According to r²SCAN, the (100) facet of SrSnS2F in P4/nmm, no. 129 (3.9 Å thick film) has an avg. NN distance rNN of 2.434 angstrom, a slab thickness between the outermost nuclei of 3.278 angstrom and a min. internuclear distance of 2.400 angstrom. At the r²SCAN level, the (001) surface of Zr4TaN4 in I4/m (9.2 Å film) shows an avg. NN distance rNN of 2.198 angstrom, a slab thickness between the outermost nuclei of 7.078 angstrom and a min. internuclear distance of 2.174 angstrom.